Within PET-MAD-S 1.6 (machine-learned potential), a neutral Pd-on-Au antisite (12-fold site) in La2Pd2Au3 (C2/m) (28-atom cell, from the pure elements) is found to have an energy of formation of -0.02 eV. Within r2SCAN, the neutral Zn vacancy (V<sub>Zn</sub>) (site 2 of 4) in ZnCdSeTe (P1, No. 1) (supercell size: 32 atoms, reference: pure elements) is found to have an energy of formation of 3.11 eV.